Simulation summary

regular Si-O bond in the near-interface region of SiO₂ on the (11̄00) surface of GaN, 1.3 Å into the amorphous SiO2 from interface 1, total charge 0, reaction: among the atoms of Si-O + a free H atom, a step that forms O-H by hybrid DFT (HSE06) (remark: one path at one site in one model; not checked against measurements) → initial-state energy vs. neutral site plus a gas-phase H atom 0.15 eV
an O vacancy near the interface of SiO2 on the polar faces of 4H-SiC (model 4), 3.3 Å into the amorphous SiO2 from interface 1, the Si face, (0001), of 4H-SiC against SiO2, total charge 0, reaction: Si-Si + a free H atom → Si• + H-Si, or a bridge of H by LC-ωPBE (remark: one path at one site in one model; may include a change elsewhere in the stack; the start is hardly a minimum; not checked against measurements) → initial-state energy vs. neutral site plus a gas-phase H atom 0.05 eV